Calculated properties

RbGeBr₂F [P2₁/m, No. 11] by r2SCAN+rVV10 => mean Bader basin volume (Rb) 28.1 Å³, mean Bader basin volume (Ge) 22.2 Å³, mean Bader basin volume (Br) 40.3 Å³, mean Bader basin volume (F) 17.9 Å³
PtPdNi [Cmcm, No. 63] by r2SCAN meta-GGA => mean Bader basin volume (Ni) 10.0 Å³, mean Bader basin volume (Pd) 14.6 Å³, mean Bader basin volume (Pt) 17.0 Å³
Sn₃AuPd₄Sr₂ [P-4m2, No. 115] by r2SCAN meta-GGA => mean Bader basin volume (Sr) 19.4 Å³, mean Bader basin volume (Pd) 23.4 Å³, mean Bader basin volume (Au) 24.8 Å³, mean Bader basin volume (Sn) 23.7 Å³
PbLi₃ [Fm-3m, No. 225] by r2SCAN meta-GGA => mean Bader basin volume (Li) 4.1 Å³, mean Bader basin volume (Pb) 61.8 Å³
V4Ga3Al2 [C2/m] by r2SCAN meta-GGA => mean Bader basin volume (V) 12.8 Å³, mean Bader basin volume (Ga) 17.8 Å³, mean Bader basin volume (Al) 12.9 Å³
Ga₂Y₂Te [R-3m, No. 166] by r2SCAN meta-GGA => mean Bader basin volume (Y) 16.9 Å³, mean Bader basin volume (Ga) 24.1 Å³, mean Bader basin volume (Te) 40.0 Å³
Hf3Fe2Co [P4/mmm] by r2SCAN meta-GGA => mean Bader basin volume (Hf) 14.0 Å³, mean Bader basin volume (Fe) 17.1 Å³, mean Bader basin volume (Co) 17.4 Å³
Sr2FeO4 [I4/mmm] by r2SCAN+U => mean Bader basin volume (Sr) 16.1 Å³, mean Bader basin volume (Fe) 6.7 Å³, mean Bader basin volume (O) 13.4 Å³